Cu9ZnGa2 (space group P4/mmm), neutral Zn-on-Ga antisite, 48-atom cell by SG4 → density of states within about 0.4 eV of the Fermi level 0.293 states/eV per atom
Zr2IrP (space group P-1) by optPBE-vdW → density of states within about 0.4 eV of the Fermi level 0.698 states/eV per atom
Mg3Zr2 (space group R-3m, No. 166), cadmium substituting for magnesium (next to 9 Mg and 3 Zr), 3.7% Cd-doped by r²SCAN+SOC → density of states within about 0.4 eV of the Fermi level 0.705 states/eV per atom
MoCo6Al (space group P-6m2) by hybrid DFT (HSE06) → density of states within about 0.4 eV of the Fermi level 0.345 states/eV per atom, spin polarisation near the Fermi level 15.95 %, largest spin moment on one atom 1.747 μB
ordered TiPtSe3.5Te0.5 (space group Pm, No. 6), gallium substituting for platinum (next to 5 Se and 1 Te), 1 out of 4 by DFT (PBEsol) → density of states within about 0.4 eV of the Fermi level 0.472 states/eV per atom
Y2AuZn (space group P4/mmm, No. 123), neutral antisite gold on the zinc sublattice, 32-atom supercell by DFT (PBEsol) → density of states within about 0.4 eV of the Fermi level 0.729 states/eV per atom
Fe3Te8 (space group R-3, No. 148) by r²SCAN+rVV10 → density of states within about 0.4 eV of the Fermi level 0.425 states/eV per atom, spin polarisation near the Fermi level -3.28 %, largest spin moment on one atom 1.821 μB
Au3Ag2In3 (space group C2/m, No. 12), neutral antisite gold on the indium sublattice (next to 3 Ag, 5 Au and 2 In), 24-atom supercell by hybrid DFT (HSE06) → density of states within about 0.4 eV of the Fermi level 0.276 states/eV per atom